[GGA-PBEsol] Pd3NiSi2Ge2 (Pm): density of states within about 0.4 eV of the Fermi level = 0.296 states/eV per atom, energy of mixing from Pd3NiGe4 and Pd3NiSi4 in the Pm structure = 11.48 meV/atom
[LAK] RuCuAl3 (I4mm): density of states within about 0.4 eV of the Fermi level = 0.246 states/eV per atom
[DFT-LDA] trigonal scandium silver aluminum germanide (Sc3AgAl3Ge2) (No. 157): density of states within about 0.4 eV of the Fermi level = 0.507 states/eV per atom
[HSE06 hybrid DFT] Sc5Bi3S (P63/mcm): density of states within about 0.4 eV of the Fermi level = 0.588 states/eV per atom, shear modulus (Hill average) = 44.82 GPa, Young's modulus (Hill average) = 113.1 GPa, elastic constant C11 = 155.2 GPa, elastic constant C12 = 59.89 GPa, elastic constant C13 = 39.85 GPa
[HSE06 hybrid DFT] tetragonal intermetallic TaCuGa2 (No. 123), germanium at the gallium position (Ge_Ga), 1 out of 16: density of states within about 0.4 eV of the Fermi level = 0.197 states/eV per atom
[optPBE-vdW] triclinic calcium platinum antimonide (CaPt5Sb) (No. 2), neutral calcium on the platinum site (Ca_Pt) (12-fold site), 42-atom simulation cell: density of states within about 0.4 eV of the Fermi level = 0.517 states/eV per atom
[BEEF-vdW] cubic Ti3HfCN3 (No. 221), neutral nitrogen on the carbon site (N_C), 32-atom simulation cell: density of states within about 0.4 eV of the Fermi level = 0.404 states/eV per atom
[HSE06 hybrid DFT] trigonal lanthanum gallium germanide (LaGa2Ge2) (No. 164), neutral interstitial germanium (Ge_i), 30-atom simulation cell: density of states within about 0.4 eV of the Fermi level = 0.268 states/eV per atom
[r2SCAN+SOC] monoclinic hafnium niobium nickel germanide (HfNbNiGe2) (No. 12), tungsten at the hafnium position (W_Hf), 1 out of 6 (remark: doubtful: the average over energy may be far from the value at the Fermi level itself, and can even change the other way): density of states within about 0.4 eV of the Fermi level = 0.460 states/eV per atom
[GGA-PBEsol] Co5Cu3 (Fmm2), neutral Co vacancy (next to 8 Co and 4 Cu), 32-atom cell: density of states within about 0.4 eV of the Fermi level = 1.043 states/eV per atom, spin polarisation near the Fermi level = -65.68 %, net spin moment of the cell = 30.79 μB, largest spin moment on one atom = 1.694 μB
[HSE06 hybrid DFT] rhombohedral titanium molybdenum carbide (Ti7MoC4) (No. 160), neutral carbon vacancy (V_C) (next to 6 Ti), 24-atom simulation cell: density of states within about 0.4 eV of the Fermi level = 0.535 states/eV per atom
[optB88-vdW] NbW2S3Te3 (Cm): density of states within about 0.4 eV of the Fermi level = 0.349 states/eV per atom